CCCO/Ru(10-15) adsorption system; RPBE//rev-vdW-DF2 (remark: the same calculation in rev-vdW-DF2 missed its lab check); formation energy (against CH4(g), H2O(g) and H2(g)): 4.57 eV